r²SCAN ΔSCF on r²SCAN+rVV10 geometries run on clean Rh(111), surface Rh atom (bonded to 9 Rh, and to Si of the adsorbate; 0.1 Å above the adsorbate-free surface's top heavy atom) beside the adsorbed product of the step SiCl4 → SiCl3* + Cl*, adsorption density 1.01 nm⁻² (remark: its lab check passed, but had no case like this; the product may have lower forms) finished: binding energy of the Rh 3d5/2 photoemission line (zero at the Fermi level, calibrated using one measured line) = 307.20 eV, Rh 3d5/2 chemical shift referenced to the substrate's own Rh 3d5/2 line = -0.02 eV, initial-state component of the Rh 3d5/2 binding energy shift with respect to the substrate line = -0.35 eV, final-state term of ΔEB(Rh 3d5/2) relative to the substrate peak = 0.33 eV